InGaZnO₄ in the amorphous phase, O atom (neighbours Zn at 1.91 Å (which has 4 O), Zn at 2.06 Å (5 O), In at 2.15 Å (5 O), In at 2.35 Å (6 O); 1.79 Å from the defect) at an O vacancy (charge +2; the missing O was bonded to 1 In, 1 Ga and 1 Zn; nearest metals In at 2.1 Å, Ga at 2.3 Å, Zn at 2.4 Å, In at 3.0 Å and In at 3.4 Å), spectrum broadened by 1 eV, photon energies calibrated using the experimental ZnO peak by r²SCAN with half a core hole (remark: not checked against measurements; a learned potential made the glass) -> absolute height of the 1st of 3 peaks in the oxygen K-edge absorption spectrum 1.00 Mb, O K-edge XAS peak cross-section (peak 2 of 3) 0.99 Mb, oxygen K-edge X-ray absorption cross section at peak 3 of 3 0.58 Mb